r2SCAN with half a core hole predicts that an O atom (of a hydroxyl; neighbours Ga at 1.89 Å (which has 4 O), Zn at 2.15 Å (5 O); H at 0.967 Å; 0.97 Å from the defect) at interstitial H (charge +1; as a hydroxyl; nearest metals Ga at 2.3 Å, Zn at 2.6 Å, Ga at 2.9 Å, In at 3.1 Å and Ga at 3.2 Å) in In-Ga-Zn oxide (amorphous, 2:2:1 metal atomic ratio) (remark: such values missed their lab check; a learned potential made the glass; includes a lasting rearrangement of the glass) has a defect-induced shift of the same atom's O K-edge onset of 1.47 eV and an E_centroid(with defect) − E_centroid(without defect) for the same atom's O K-edge absorption of 1.04 eV.
r2SCAN+rVV10 gives wurtzite GaN alloyed with Sr and Hf at 25% and 25% of the cation sites, respectively (no applied stress, one SQS realization with cell contents Ga24Sr12Hf12N48, uniformly poled (one domain)) a clamped-ion piezoelectric constant e33 of -0.72 C/m², an ion-relaxation contribution to e33 of 2.42 C/m² and a clamped-ion component C33 of the elastic tensor of 307 GPa.
r2SCAN+rVV10 predicts that the band of the rock of SiH3 bonded to Si (4 modes per cell) at the reacting site after the step Si2H6(g) → SiH3* + SiH3* (at an adatom and the nearest rest atom (bare Si and bare Si)) on clean Si(111)-2×2 with adatoms (1.5 nm² supercell) (remark: the product may have lower forms) has a harmonic vibrational frequency (intensity-weighted average) of 499 cm^-1 and a ν̃_harm with H replaced by ²H of 385 cm^-1.
CCSD(T)//ωB97X-D3(BJ) predicts that gaseous TiCl2I (name: dichloroiodotitanium) (remark: not checked against measurements) has an electron affinity (adiabatic) of 2.18 eV.
r2SCAN+rVV10 predicts that 3-atom palladium nucleus on α-cristobalite SiO2(101) bearing 4.9 single (non-geminal) silanols per nm² (most stable configuration found, no reaction with the surface) (remark: this method missed its lab check; rests on an intact structure that is metastable against reacting with the surface; this method wrongly makes the bulk metal magnetic) has a per-atom energy with the bulk metal as zero of 2.46 eV.
r2SCAN+rVV10//rev-vdW-DF2 predicts that the elementary step CH2NH* + * → CH2* + NH* on W(110) (remark: not checked against measurements) has a reaction energy with each species adsorbed separately of -1.27 eV.
LAK with a full core hole on r2SCAN geometries gives an O atom (neighbours Ga at 1.93 Å (which has 5 O), Zn at 2.04 Å (4 O), Zn at 2.08 Å (5 O), In at 2.21 Å (6 O)) in In-Ga-Zn oxide (amorphous, 5:1:3 metal atomic ratio) (undefected host, quenched structure no. 3, broadening width 1 eV, energies corrected to reproduce the experimental peak in ZnO) (remark: not checked against measurements; a learned potential made the glass) a cross section at the 1st of 4 maxima in the O K-edge NEXAFS spectrum of 1.12 Mb, a cross section at the 2nd of 4 maxima in the O K-edge NEXAFS of 0.59 Mb, an O K-edge NEXAFS cross section at the 3rd of 4 maxima of 0.77 Mb and a σ_peak (O K-edge, peak 4 of 4) of 0.42 Mb.
hybrid DFT (HSE06) gives charge-compensated Gd/Ce co-doped polar orthorhombic ZrO2 (Pca2_1) with Gd on 6.25% and Ce on 3.12% of cation sites and vacancies on 1.56% of O sites (fully relaxed (zero stress), one Zr29Gd2CeO63 SQS realization, single ferroelectric domain, Voigt axes 1 ∥ long lattice vector and 3 ∥ P counted from fluorite) (remark: not checked against measurements) an elastic stiffness coefficient c11 (Voigt notation) of 324 GPa, an elastic stiffness coefficient c22 (Voigt notation) of 384 GPa, an elastic stiffness coefficient c33 (Voigt notation) of 383 GPa, an elastic stiffness coefficient c23 (Voigt notation) of 128 GPa, an elastic stiffness coefficient c13 (Voigt notation) of 102 GPa and an elastic stiffness coefficient c12 (Voigt notation) of 129 GPa.
DFT (r2SCAN) gives Ru on the Al sublattice at the Σ5 (310)[001] symmetric tilt GB of θ-phase CuAl2 (lowest-energy site, one solute atom per 0.91 nm²) a d_min(Ru-Al) at the Ru solute of 2.53 Å, a d_min(Ru-Cu) at the Ru solute of 2.64 Å, a net Bader charge of the Ru solute of -3.06 e and a Voronoi volume of the Ru solute of 14.6 Å^3.
TASK on r2SCAN geometries predicts that InGaZnO4 (R3m) doped with titanium to 7.7×10²⁰ atoms/cm³ (6.25% of the indium sites) (Ga and Zn on separate crystal planes, periodically arranged neutral dopants, cell fixed to the undoped r2SCAN one, spin-orbit interaction omitted) (remark: not checked against measurements; the band is ill-defined, so it's taken as rigid; dopant states pin the Fermi level, so the carrier count is an estimate) has a Fermi energy EF above the conduction-band minimum (CBM) of 0.758 eV.
a collision-limit estimate on r2SCAN-D4//PBE0-D3(BJ) predicts that the gas-phase reaction Si(nPr)(OMe)3 → Si(OMe)3 + nPr (remark: not checked against measurements) has a log10 k∞ (s⁻¹), upper bound, 200 °C of -18.9, a log10 k∞ (s⁻¹), upper bound, 300 °C of -12.1 and a log10 k∞ (s⁻¹), upper bound, 400 °C of -7.2.
r2SCAN ΔSCF on r2SCAN+rVV10 geometries predicts that a surface Hf atom (bonded to 5 O and F; 3.2 Å below the surface's top heavy atom; one of 2 alike) of HfO2 (amorphous, 6.7 surface F per nm²) (remark: its lab check passed, but had no case like this; one small patch, and a learned potential made the glass; the surface is metastable, as it has a lower form; less sure for a transition metal in a compound) has a Hf 4f7/2 relative binding energy (substrate line set to zero) of 0.64 eV, an initial-state term of ΔEB(Hf 4f7/2) relative to the substrate line of 0.48 eV and a ΔBE_final(Hf 4f7/2) vs. substrate peak of 0.16 eV.
r2SCAN+rVV10 predicts that wurtzite Al0.83Sc0.17N with Y on 16.7% of the cation sites (stress-free, one quasi-random Al32Sc8Y8N48 cell) has a CN_eff(N) of 3.6 and a mean bond length at N sites of 1.956 Å.
hybrid DFT (HSE06) predicts that a pair made of B substituting for Si and C substituting for Si (B_Si–C_Si) in β-Si3N4 [P63/m] (charge 0, spin 1/2, about C1 symmetry, nucleus: N with 3 Si at 1.73 Å, 2.8 Å from the atom with the most spin) has a ¹⁴N Fermi contact hyperfine constant of 1.32 MHz, a dipolar hyperfine coupling T of ¹⁴N (A∥ = A_iso + 2T) of 1.11 MHz, a ¹⁴N quadrupole coupling constant e²qQ/h of -2.33 MHz, an electric field gradient asymmetry parameter of 0.08, a Voronoi spin population of the atom of 0.015 electrons and a s-orbital spin population in the atom's PAW sphere of 0.001 electrons.
DFT (r2SCAN) predicts that vacancy-compensated Nd-doped Pca2₁ ZrO2, Nd on 6.25% of cation sites and vacancies on 1.56% of O sites (biaxially strained (0%) (111) film, one Zr30Nd2O63 special quasi-random supercell, monodomain state, direction 1 the long axis and direction 3 the polar axis, with P measured from fluorite) (remark: not checked against measurements) has a piezoelectric coefficient e33 of -1.45 C/m², a piezoelectric coefficient e31 of -1.76 C/m², a piezoelectric coefficient e32 of -1.85 C/m², a piezoelectric coefficient e15 of -0.30 C/m² and a piezoelectric coefficient e24 of 0.70 C/m².
scalar-relativistic LDA predicts that an isolated pair of neutral F and V atoms (lowest electronic state found, head-on collision, by centre-of-mass energy) (remark: not checked against measurements) has a closest-approach distance at 1 eV of 1.252 Å, a closest-approach distance at 3 eV of 1.214 Å, a closest-approach distance at 10 eV of 1.119 Å, a closest-approach distance at 30 eV of 0.966 Å, a closest-approach distance at 100 eV of 0.747 Å and a closest-approach distance at 300 eV of 0.565 Å.
transition-state theory on optB88-vdW//r2SCAN+rVV10 gives the reaction [C4H8S]H* + RuO4 → [C4H8S]ORuO2(OH)* at a full inhibitor layer of butanethiol (bound by BuSH → C4H9S* + ½ H2; 5.7 per nm²) on bare Ru(0001) (1.57 nm² cell, gas at 10 Pa) (remark: not checked against measurements; each molecule is taken to wait as the bound ion; with estimated vibrations) a log10(k_−1/s⁻¹) for the reverse step at 250 °C of -3.9 and a log10 of the reactive sticking coefficient at 250 °C of -5.9.
DFT (r2SCAN) gives an O atom (bonded to 1 In and 3 Zn; 3.56 Å from the defect) at an O vacancy (charge +2; the missing O was bonded to 1 In, 1 Ga and 1 Zn; nearest metals In at 2.3 Å, Zn at 2.4 Å, Ga at 2.8 Å, In at 3.1 Å and Ga at 3.4 Å) in low-density amorphous InGaZnO4 (5.24 g/cm³) (remark: not checked against measurements; a learned potential made the glass; without the cell's charged background, about 0.2 eV higher per unit of positive charge; with the core hole its sign may differ) an O 1s binding energy shift without final-state effects, relative to the O average in the defect-free film of 0.52 eV and a change in the atom's initial-state O 1s binding energy on introducing the defect of 0.29 eV.
HSE06 (partly with r2SCAN force constants) + T-matrix gives interstitial Zn in C [Fd-3m] (charge +2) (remark: not checked against measurements; from a small supercell, whose images affect the defect strongly) a resonant frequency of phonon–defect scattering of 5.0 THz.
scalar-relativistic r2SCAN predicts that a two-atom system of uncharged Br and Mo in free space (lowest-energy electronic state found) has a HOMO eigenvalue at an interatomic distance of 2.2 Å of -4.87 eV.
DFT (PBEsol) predicts that the surface step with line direction [011] on the (100) plane of TiN [Fm-3m] ((3 -1 1) vicinal model, 4.5 Å terrace width, non-reconstructed one-layer step, energetically preferred edge termination in PBEsol halfway between the chemical potential limits, 3-coordinate N as its lowest-coordinated atom, nitrogen surplus of 0.5 atoms per edge repeat referenced to crystal and terraces) (remark: the same calculation in r2SCAN+rVV10 missed its lab check) has a ledge energy per edge period with μ at the mean of its pure-element bounds of 1176 meV, an E_step per unit length (μ midway between the pure-element limits) of 395.0 meV/Å, a step energy per repeat unit under Ti-rich conditions (Δμ_Ti = 0 relative to elemental Ti) of 2148 meV and a step energy per repeat unit under N-rich conditions (Δμ_N = 0 relative to elemental N) of 204 meV.
PBEsol ΔSCF on r2SCAN+rVV10 geometries gives a surface Ti atom (bonded to F and 5 O; 1.8 Å below the surface's top heavy atom; one of 6 alike) of fluorinated rutile TiO2(110), with 5.2 terminal F and 5.2 bridging F per nm² (remark: its lab check passed, but had no case like this; one of several forms of this termination; the surface is metastable, as it has a lower form; less sure for a transition metal in a compound) a Ti 2p3/2 relative binding energy (substrate line set to zero) of 0.31 eV.
scalar-relativistic r2SCAN gives a two-atom system of uncharged Cl and Ti in free space (state: lowest found, energy reference: free atoms) (remark: not checked against measurements) an interaction potential at an internuclear distance of 0.5 Å of 821.4 eV, an interaction potential at an internuclear distance of 0.6 Å of 492.6 eV and an interaction potential at an internuclear distance of 0.7 Å of 310.8 eV.
DFT (r2SCAN) gives Mo2BC [Cmcm] (after r2SCAN structural relaxation, unit cell with c < a < b) (remark: the lattice has imaginary phonons at 295 K in one or more functionals) a specific Sharvin conductance, (111) plane of 0.757 ×10¹⁵ S/m².